First-principles data

Task: estimate the r2SCAN+U result for the (111) face of double perovskite Ba2NiO6W.
Answer: E_ads(H) on an anion -0.42 eV

Q: What does r2SCAN+U give for the (110) face of pseudobrookite O5Sc2Ti (on: anion)?
A: The E_ads(H) on an anion is 0.33 eV.

Q: What does r2SCAN+U give for the (101) face of maricite-type AgMnO4V?
A: The E_ads(H) on an anion is -0.03 eV.

Q: What does r2SCAN+U give for the (31-1) face of Mn2O8V3 [C2/m, no. 12] (on: anion)?
A: The E_ads(H) on an anion is -0.73 eV.

Q: What does r2SCAN+U give for the (11-1) face of Mo2Ni3O11Te [C2/m, no. 12]?
A: The E_ads(H) on an anion is -0.49 eV.

Q: What does DFT (r2SCAN) give for the (20-1) face of brannerite-type MgO6V2?
A: The E_ads(H) on an anion is -0.58 eV.

Q: What does r2SCAN+U give for the (001) surface of Li3Cr2(PO4)2F2 [P-1]?
A: The E_ads(H) on an anion is 0.94 eV.

Q: What does r2SCAN+U give for the (010) face of wolframite-type MoNiO4 (on: anion)?
A: The E_ads(H) on an anion is -0.58 eV.

Q: What does r2SCAN+U give for the (010) face of double perovskite Ca2CrO6W (on: anion)?
A: The E_ads(H) on an anion is 0.06 eV.

Task: estimate the r2SCAN+U with 4 eV on Fe result for the (010) face of FeNaO8W2 [P2/c, no. 13] (on: anion, u: Fe 4).
Answer: E_ads(H) on an anion -0.90 eV

Q: What does r2SCAN+U give for the (0001) face of AlFeO3 [R-3, no. 148]?
A: The E_ads(H) on an anion is -0.81 eV.

Q: What does DFT (r2SCAN) give for the (001) face of scheelite-type CaMoO4?
A: The E_ads(H) on an anion is 0.63 eV.